Computed values

Compound & System & Theory & Remark & Result \\
\hline
hydrogen on oxygen's site in a stack of monoclinic HfO₂(001) sandwiched between TaC(001) electrodes & interface #1, 1.9 Å from the electrode's outermost atomic layer, first shell of 2 Hf and 1 Ta, 7.5×10¹³/cm² & r²SCAN & one site in one model; includes another atom's leaving its site & number of Bader electrons that the electrode gains from the defect 0.43; length of the H atom's shortest bond, to Hf 1.99 Å; Bader charge of the H atom -0.62 e \\
La substituting for Hf in a TiN(111)/monoclinic HfO₂(001)/TiN(111) stack & interface 1, 2.7 Å from the electrode's outermost plane, site with 6 O neighbours, 6.3×10¹³ per cm² & LAK & one site in one model & number of Bader electrons that the electrode gains from the defect 0.49; Bader charge of the La atom 1.94 e \\